DFT results

formula & space group & functional & energy of mixing ΔE$_{mix}$ (reference states: SrCa$_2$PbTe$_4$ and SrCa$_2$PbSe$_4$, both in space group P2/m) [meV per atom] \\
\hline
SrCa2PbTe3Se & Pm & AM05 & 18.85 \\